Calculated properties

We ran transition-state theory on ωB97M-V//r²SCAN+rVV10 on the reaction CH3O3S* + H2 → MeSO3H + H* at a full inhibitor layer of methanesulfonic acid (bound by MeSO3H + OH* → CH3SO3* + H2O; 0.7 per nm²) on methyl-terminated amorphous SiO2 with residual OH (2.8 Si-CH3 and 1.4 OH per nm²), a model of SiOCH (1.45 nm² supercell, gas pressure 10 Pa) (remark: r2SCAN+rVV10 missed its lab check on layers' densities and losses; one patch of a glass that a learned potential made; the slab may have a lower form) and found that its activation energy of the reaction from the adsorbed state, from the local Arrhenius slope at 250 °C is 1.90 eV, its log10 k_fwd (k_fwd in s⁻¹, adsorbed reactant) at 250 °C is -9.3, its log10 of the reverse rate constant in s⁻¹ at 250 °C is 2.1, its E_a for desorption of the gaseous product (Arrhenius, 250 °C) is 0.45 eV, its log10 of the desorption rate constant of the gaseous product in s⁻¹ at 250 °C is 11.9 and its log10 of the reactive sticking coefficient at 250 °C is -21.3.